DFT results

compound, symmetry, method, static ε_r
La3O3S, R-3, r2SCAN, 19
strontium calcium iridium oxide Sr3CaIrO6, "R-3c, rhombohedral", PBEsol+U, 15
cesium lithium lead oxide Cs2Li14Pb3O14, "Immm, orthorhombic", r2SCAN, 11
titanium tin oxide TiSn2O6, "P42/mnm, tetragonal", r2SCAN, 23
Ba3SrSi2, Pmc21, r2SCAN, 30
Ca4O3F2, "C2/m, monoclinic", r2SCAN, 9
ZnFeF5·2H2O, "Imma, orthorhombic", r2SCAN+U and HSE06, 8
CaIn2F8, C2/m, r2SCAN, 7